DFT results

r2SCAN predicts that Fe2MgZr2 [No. 127] has a net spin moment of 0.7 μB/atom.

r2SCANh predicts that strontium monoxide [No. 160] has a net spin moment of 0.0 μB/atom.

r2SCAN predicts that CoNi5Si3 [No. 38] has a net spin moment of 0.1 μB/atom.

r2SCAN gives caesium auride [No. 142] a net spin moment of 0.0 μB/atom.